First-principles data

The neutral Vac_W defect (site 2 of 4) in monoclinic ordered WS0.25Te1.75 [Cm] (relative to the pure elements, supercell of 24 atoms) was studied in r2SCAN+SOC (remark: doubtful: it includes the strain energy of another functional's geometry), where its E_form equals 2.18 eV. Within rev-vdW-DF2, the neutral Vac_Si defect in monoclinic SnCdSiO5 [C2/c] (relative to the pure elements, supercell of 48 atoms) (remark: doubtful: it includes the strain energy of another functional's geometry) is found to have an E_form of 12.56 eV. Within SevenNet-l3i5 (machine-learned potential), the neutral Vac_O defect (site 2 of 2) in cubic Hf3La2O9 [I23] (relative to the pure elements, supercell of 28 atoms) is found to have an E_form of 5.89 eV. Within DFT-PBEsol, the neutral Sn_i defect in trigonal Sn2MnZr3Hf3 [P31m] (relative to the pure elements, supercell of 27 atoms) is found to have an E_form of 2.96 eV. Within AM05, the neutral Bi_i defect in cubic Y4Sb3Bi [Pm-3m] (relative to the pure elements, supercell of 32 atoms) (remark: doubtful: it includes the strain energy of another functional's geometry) is found to have an E_form of 3.41 eV. A neutral Mg vacancy in a sheet of Mg2MnI6 (36-atom cell, from the pure elements) was studied in hybrid DFT (HSE06) (remark: doubtful: it includes the strain energy of another functional's geometry), where its E_form equals 5.56 eV. The neutral Sc_In defect in orthorhombic InSc2Mg [Cmcm] (relative to the pure elements, supercell of 32 atoms) was studied in DFT-PBEsol, where its E_form equals 2.02 eV. The neutral Vac_Rh defect in monoclinic RhY2Si2 [C2/m] (relative to the pure elements, supercell of 30 atoms) was studied in PET-MAD-S 1.6 (machine-learned potential), where its E_form equals 2.69 eV. Within r2SCAN+D3(BJ), the neutral Vac_Ga defect (next to 2 N) in monoclinic Ga2NAs [Cm] (relative to the pure elements, supercell of 32 atoms) is found to have an E_form of 1.59 eV. A neutral Cd vacancy (site 3 of 3) in Cd3Zn3S4Te2 [Cm] (36-atom cell, from the pure elements) was studied in SevenNet-l3i5+D3(BJ) (machine-learned potential), where its E_form equals 2.27 eV. The neutral Vac_Si defect (site 5 of 5) in monoclinic Ge2Si9C [Cm] (relative to the pure elements, supercell of 36 atoms) was studied in hybrid DFT (HSE06) (remark: doubtful: it includes the strain energy of another functional's geometry), where its E_form equals 2.97 eV. A neutral N interstitial in ScHf5N5 [P-1] (33-atom cell, from the pure elements) was studied in r2SCAN+SOC (remark: doubtful: it includes the strain energy of another functional's geometry), where its E_form equals -3.73 eV. The neutral Vac_Co defect (14-fold site) in tetragonal Al2Co3Ir2Ti [P-4m2] (relative to the pure elements, supercell of 32 atoms) was studied in r2SCAN+rVV10 (remark: doubtful: it includes the strain energy of another functional's geometry), where its E_form equals 1.06 eV. Within hybrid DFT (HSE06), a neutral Mg vacancy (13-fold site) in Mg3Ag2Ga4Al2 [P-3m1] (44-atom cell, from the pure elements) (remark: doubtful: it includes the strain energy of another functional's geometry) is found to have an E_form of 0.82 eV. A neutral N interstitial in LaAg5 [F-43m] (24-atom cell, La-rich) was studied in hybrid DFT (HSE06) (remark: doubtful: it includes the strain energy of another functional's geometry), where its E_form equals 1.56 eV. The neutral Vac_Cu defect in monoclinic SnCuPd4 [C2/m] (relative to the pure elements, supercell of 36 atoms) was studied in MACE-MPA-0 (machine-learned potential), where its E_form equals 0.98 eV.